Calculated properties

## formation of W(N(CH₃)₂)F₅ and Al(N(CH₃)₂)2F from WF₆ and Al(N(CH₃)₂)3 via gas-phase ligand exchange
ωB97X-D3(BJ) results
W-N distance (new bond in the first product): 1.91 Å
W-N Mayer bond order (new bond in the first product): 1.33
Hirshfeld charge on the W in the first product: 0.89 e
Al-F distance (new bond in the second product): 1.66 Å
Al-F Mayer bond order (new bond in the second product): 1.05
Hirshfeld charge on the Al in the second product: 0.64 e

## reaction WCl₅(g) + SiH₃N(CH₃)₂(g) → W(N(CH₃)₂)Cl₄(g) + SiH₃Cl(g) (ligand exchange)
ωB97X-D3(BJ) results
W-N distance (new bond in the first product): 1.86 Å
W-N Mayer bond order (new bond in the first product): 1.46
Hirshfeld charge on the W in the first product: 0.56 e
Si-Cl distance (new bond in the second product): 2.05 Å
Si-Cl Mayer bond order (new bond in the second product): 1.13
Hirshfeld charge on the Si in the second product: 0.34 e

## gas-phase formation of W(NH₂NH)Cl₄ and HCl from WCl₅ and N₂H₄ by protonolysis
ωB97X-D3(BJ) results
W-N distance (new bond in the first product): 1.98 Å
W-N Mayer bond order (new bond in the first product): 1.58
Hirshfeld charge on the W in the first product: 0.51 e
H-Cl distance (new bond in the second product): 1.28 Å
H-Cl Mayer bond order (new bond in the second product): 0.99

## gaseous W(NtBu)⁻, quartet, anion of: (tert-butylimido)tungsten
ωB97X-D3(BJ) results
W-N distance: 1.762 Å